DFT results

## an N vacancy near the interface of pseudomorphic Al0.5Ga0.5N on GaN(0001), 1.5 Å into the Al0.5Ga0.5N from interface 2, the N face, (000-1), of GaN against Al0.5Ga0.5N, at a site bonded to 2 Al + 2 Ga
HSE06 results
remark: one site in one model; this method missed its lab check
isotropic Ga-69 hyperfine coupling of the atom with the most spin (charge state 0): 1792.3 MHz

## vacant N site near the boundary between Si3N4 and GaN(1-100), 0.5 angstroms inside the GaN from interface 2, at a site with 3 Ga and 1 Si bonds
HSE06 results
remark: one site in one model; this method missed its lab check
isotropic Ga-69 hyperfine coupling of the atom with the most spin (charge state +2): 751.5 MHz